First-principles data

Task: estimate the DFT-HSE06 result for Cu_ad on free-standing ML 2H-WS2 (remark: such sites, shapes and spins missed their lab check).
Answer: height of the Cu atom above the outermost atomic plane (q = 0) 1.45 Å, Cu Bader charge, charge state 0 0.34 e, spin magnetic moment per supercell, charge state -1 0.0 μB, minimum Cu–S distance for defect charge -1 2.46 Å, height of the Cu atom above the outermost atomic plane (q = -1) 1.73 Å and Cu Bader charge, charge state -1 0.15 e